Computed values

formula & symmetry & case & theory & result \\
\hline
Al$_{2}$Ge$_{2}$O$_{7}$ & C2/c & - & AMSET without the carriers' screening of phonons (r2SCAN's bands fitted to HSE06's, with spin-orbit coupling) & relative contribution of polar optical phonons to electron scattering in the pure crystal at 900 K 99 %; n-type power factor anisotropy at 900 K (AMSET, best-axis peak over worst-axis value at the same doping) 1.2; peak n-type thermoelectric power factor S²σ at 900 K along the most favorable axis, from AMSET 2.4 μW/(cm K²); electrical conductivity σ calculated with AMSET for 10¹⁹ cm⁻³ electron doping at 900 K 13 S/cm; AMSET-calculated mobility at 900 K for an electron concentration of 10¹⁹ cm⁻³ 8 cm²/(V s) \\
Mg$_{2}$ZnSeS$_{2}$ & Cmc2$_{1}$ & - & AMSET without the carriers' screening of phonons (r2SCAN's bands fitted to HSE06's, with spin-orbit coupling) & relative contribution of polar optical phonons to electron scattering in the pure crystal at 900 K 95 %; n-type power factor anisotropy at 900 K (AMSET, best-axis peak over worst-axis value at the same doping) 1.1; peak n-type thermoelectric power factor S²σ at 900 K along the most favorable axis, from AMSET 4.0 μW/(cm K²); electrical conductivity σ calculated with AMSET for 10¹⁹ cm⁻³ electron doping at 900 K 45 S/cm; AMSET-calculated mobility at 900 K for an electron concentration of 10¹⁹ cm⁻³ 28 cm²/(V s) \\
chalcopyrite ZnSnP2 & I-42d & temperature: 900, bands: hse06, carriers: electrons, doping: 19 & AMSET without the carriers' screening of phonons (r2SCAN's bands fitted to HSE06's, with spin-orbit coupling) & relative contribution of polar optical phonons to electron scattering in the pure crystal at 900 K 81 %; Fröhlich scattering rate for electrons in the pristine material at 900 K 39.3 per ps; electrical conductivity σ calculated with AMSET for 10¹⁹ cm⁻³ electron doping at 900 K 163 S/cm; AMSET-predicted Seebeck coefficient α at 900 K for 10¹⁹ cm⁻³ electron doping -356 μV K⁻¹ \\
cubic CdIn$_{2}$S$_{4}$ & - & - & AMSET without the carriers' screening of phonons (r2SCAN's bands fitted to HSE06's, with spin-orbit coupling) & relative contribution of polar optical phonons to electron scattering in the pure crystal at 900 K 97 %; n-type power factor anisotropy at 900 K (AMSET, best-axis peak over worst-axis value at the same doping) 1.0; peak n-type thermoelectric power factor S²σ at 900 K along the most favorable axis, from AMSET 5.6 μW/(cm K²); electrical conductivity σ calculated with AMSET for 10¹⁹ cm⁻³ electron doping at 900 K 93 S/cm; AMSET-calculated mobility at 900 K for an electron concentration of 10¹⁹ cm⁻³ 58 cm²/(V s) \\
B1 InN & - & - & AMSET without the carriers' screening of phonons (r2SCAN's bands fitted to HSE06's, with spin-orbit coupling) & relative contribution of polar optical phonons to electron scattering in the pure crystal at 900 K 99 %; n-type power factor anisotropy at 900 K (AMSET, best-axis peak over worst-axis value at the same doping) 1.0; peak n-type thermoelectric power factor S²σ at 900 K along the most favorable axis, from AMSET 4.6 μW/(cm K²); electrical conductivity σ calculated with AMSET for 10¹⁹ cm⁻³ electron doping at 900 K 172 S/cm; AMSET-calculated mobility at 900 K for an electron concentration of 10¹⁹ cm⁻³ 107 cm²/(V s) \\
WTeS & P-3m1 & - & AMSET without the carriers' screening of phonons (r2SCAN's bands fitted to HSE06's, with spin-orbit coupling) & relative contribution of polar optical phonons to electron scattering in the pure crystal at 900 K 55 %; n-type power factor anisotropy at 900 K (AMSET, best-axis peak over worst-axis value at the same doping) 6.1; peak n-type thermoelectric power factor S²σ at 900 K along the most favorable axis, from AMSET 102.6 μW/(cm K²); electrical conductivity σ calculated with AMSET for 10¹⁹ cm⁻³ electron doping at 900 K 47 S/cm; AMSET-calculated mobility at 900 K for an electron concentration of 10¹⁹ cm⁻³ 25 cm²/(V s) \\
ordered MgTe$_{0.25}$Se$_{0.75}$ & R3m & - & AMSET without the carriers' screening of phonons (r2SCAN's bands fitted to HSE06's, with spin-orbit coupling) & relative contribution of polar optical phonons to electron scattering in the pure crystal at 900 K 96 %; n-type power factor anisotropy at 900 K (AMSET, best-axis peak over worst-axis value at the same doping) 1.1; peak n-type thermoelectric power factor S²σ at 900 K along the most favorable axis, from AMSET 4.0 μW/(cm K²); electrical conductivity σ calculated with AMSET for 10¹⁹ cm⁻³ electron doping at 900 K 51 S/cm; AMSET-calculated mobility at 900 K for an electron concentration of 10¹⁹ cm⁻³ 32 cm²/(V s) \\
HgBeS$_{2}$ & I-42d & - & AMSET without the carriers' screening of phonons (r2SCAN's bands fitted to HSE06's, with spin-orbit coupling) & relative contribution of polar optical phonons to electron scattering in the pure crystal at 900 K 98 %; n-type power factor anisotropy at 900 K (AMSET, best-axis peak over worst-axis value at the same doping) 1.6; peak n-type thermoelectric power factor S²σ at 900 K along the most favorable axis, from AMSET 3.4 μW/(cm K²); electrical conductivity σ calculated with AMSET for 10¹⁹ cm⁻³ electron doping at 900 K 28 S/cm; AMSET-calculated mobility at 900 K for an electron concentration of 10¹⁹ cm⁻³ 18 cm²/(V s) \\